- Ni2HfSi2 (I4/mmm, tetragonal), Mg(Hf) defect, 1 of 5 replaced: HSEsol density of states within about 0.4 eV of the Fermi level 0.333 states/eV per atom
- PdCo2Sc3 (P4/mmm, tetragonal), Zn(Co) defect, 1 of 8 replaced: r2SCAN+rVV10 density of states within about 0.4 eV of the Fermi level 0.441 states/eV per atom, spin polarisation near the Fermi level 23.00 %, largest spin moment on one atom 1.315 μB
- Mg3Ga2Al (Ibam), (010) surface, 14.2 Å film: r2SCAN+SOC (remark: doubtful) density of states within about 0.2 eV of the Fermi level 0.291 states/eV per atom
- antiperovskite MgCo3C (Pm-3m), Cu substituting for Mg, 25% Cu: HISS (remark: doubtful: the run may have ended in a false, metastable or unconverged electronic or spin state) density of states within about 0.4 eV of the Fermi level 0.235 states/eV per atom, spin polarisation near the Fermi level -64.57 %, net spin moment of the cell 23.32 μB, largest spin moment on one atom 1.950 μB
- In3Pt2Y2 (C2/m, monoclinic): PET-OMAD-S (machine-learned potential) bulk modulus 93 GPa
- (100)-oriented Ga2SbS4 surface (I4/m, tetragonal), film thickness 3.6 Å: r²SCAN surface energy 0.42 J/m2
- (10-10)-oriented Ga2Ni2ScLa surface (P-3m1, trigonal), film thickness 7.4 Å: PET-OMat-S (machine-learned potential) (remark: doubtful: the cells may differ in a second way, such as a distortion that only some of them made, so their differences needn't come from the stated change) surface energy 1.02 J/m2
- Ni4Pd (I4/mmm, tetragonal): PET-OMat-S (machine-learned potential) (remark: without LO-TO splitting) highest zone-center phonon 271 cm-1